{"formula": "O vacancy at the 180° domain wall on (100) in polar orthorhombic (Pca2₁) Hf0.5Zr0.5O2", "case": "with the tetragonal pattern reversed and the polar layers in register, cations ordered in planes that alternate along c, charge 0, defect at (0.25, 0.25, 0.25) of the non-polar parent's cell, 4-fold O site, one defect per 51 Å² of wall", "xc": "r²SCAN+rVV10", "remark": "not checked against measurements", "energy of attraction between the defect and the domain wall (negative if they repel) [eV]": 0.095, "magnitude of the energy change of the defect from one domain to the other [eV]": 0.028}
{"formula": "interstitial O at the 180° domain wall on (010) in polar orthorhombic (Pca21) HfO2", "case": "with the tetragonal pattern reversed and the polar layers in register, which is locally Pbca, charge -2, defect at (0, 0, 0.5) of the non-polar parent's cell, one defect per 53 Å² of wall", "xc": "HSE06 on r²SCAN+rVV10 geometries", "remark": "not checked against measurements; the defect partly reverses its neighbours; the defect changes its form as the wall passes; a layer can be half reversed, so the wall's places are only nominal; the extra O can hold its layer partly reversed; uncorrected for its images' field, which can attract the wall", "energy of attraction between the defect and the domain wall (negative if they repel) [eV]": 0.014}